Computed values

## pair of neutral H and La atoms in vacuum, lowest-energy electronic solution found, vs. two non-interacting atoms
scalar-relativistic ωB97M-V results
remark: not checked against measurements
potential energy of interaction with the atoms 0.6 Å apart: 87.68 eV
potential energy of interaction with the atoms 0.7 Å apart: 53.92 eV
potential energy of interaction with the atoms 0.8 Å apart: 33.24 eV
potential energy of interaction with the atoms 0.9 Å apart: 20.42 eV
potential energy of interaction with the atoms 1 Å apart: 12.36 eV
potential energy of interaction with the atoms 1.1 Å apart: 7.183 eV

## amorphous mixed oxide of indium, gallium and zinc in the atomic proportions 1:1:2, O atom (neighbours Zn at 1.84 Å (which has 3 O), Zn at 1.95 Å (4 O), Zn at 2.16 Å (5 O), In at 2.21 Å (6 O)), pristine, quenched model 1, 1 eV broadening, energies calibrated against the measured ZnO peak
r2SCAN with half a core hole results
remark: not checked against measurements; a learned potential made the glass
X-ray absorption cross-section σ at O K-edge peak 1 of 4: 0.90 Mb
oxygen K-edge photoabsorption cross section at peak 2 of 4: 0.95 Mb
O K-edge XAS peak height (absolute cross section, 3rd of 4 peaks): 0.94 Mb
O K-edge absorption cross section at the 4th of 4 peaks: 0.51 Mb

## the Σ9 (114)[1-10] symmetric tilt grain boundary in rock-salt TiC
r2SCAN results
radius of the largest interstitial hole, to the nearest nucleus: 2.07 Å

## HF-assisted hydrolysis of the Si–F bond in Si(OH)2F-F in aqueous solution, 1 M etchant, 3 more waters treated explicitly, associative channel
PBE0-D3(BJ)/SMD//B3LYP-D4 results
remark: this method missed its lab check; the change with temperature is unreliable
log10 of the per-bond transition state theory rate in s⁻¹ at 80 °C in 1 M etchant: 2.8